First-principles data

With HSE06 hybrid DFT, we obtain for Rh on Zn's site in MgZnO2 (Pmc21) (an ordered alloy) a ZPL for capture of a valence-band hole (initial charge state 0) of 2.05 eV, a Franck-Condon shift dFC for capture of a hole by a center of charge 0 of 1.37 eV, a mean phonon energy of the q → q + 1 hole-capture transition with q = 0 of 51 meV, a lower bound on the Huang–Rhys factor S for hole capture in charge state 0 of 26.6 and a classical barrier height Eb for nonradiative h⁺ capture at q = 0 of 0.09 eV.

With HSE06 hybrid DFT, we obtain for B-site Cd in Al₇BN₈ (Cm, No. 8) (alloy with an ordered atomic arrangement) (remark: a charge may not be stable; not checked against measurements) a zero-phonon line for electron capture in charge state 0 of 4.38 eV, a Franck–Condon relaxation energy on electron trapping by the 0 charge state of 0.58 eV, an average phonon energy for electron capture in charge state 0 of 80 meV, a lower-bound Huang-Rhys factor for capture of an electron by the defect with charge 0 of 7.2, a classical electron capture barrier for charge state 0 of 6.20 eV and a PL peak position for radiative electron capture by the 0 charge state of 3.80 eV.

Calculations on Be-site Ir in bromellite (BeO) with HSE06 hybrid DFT yield a ZPL for capture of a valence-band hole (initial charge state -1) of 5.56 eV, a Franck-Condon shift dFC for capture of a hole by a center of charge -1 of 1.24 eV, a mean phonon energy of the q → q + 1 hole-capture transition with q = -1 of 90 meV, a classical barrier height Eb for nonradiative h⁺ capture at q = -1 of 3.74 eV, a peak photon energy emitted if hole capture by the -1 charge state is radiative of 4.32 eV and a full width at half maximum of the emission band at 300 K for hole capture at charge -1 of 0.81 eV.

Calculations on Al-site Pt in GaAl₃P₄ (P4̄3m, No. 215) (alloy with an ordered atomic arrangement) with HSE06 hybrid DFT yield a ZPL for capture of a valence-band hole (initial charge state -1) of 1.22 eV, a Franck-Condon shift dFC for capture of a hole by a center of charge -1 of 0.22 eV, a mean phonon energy of the q → q + 1 hole-capture transition with q = -1 of 31 meV, a lower bound on the Huang–Rhys factor S for hole capture in charge state -1 of 7.0, a classical barrier height Eb for nonradiative h⁺ capture at q = -1 of 1.13 eV and a peak photon energy emitted if hole capture by the -1 charge state is radiative of 1.00 eV.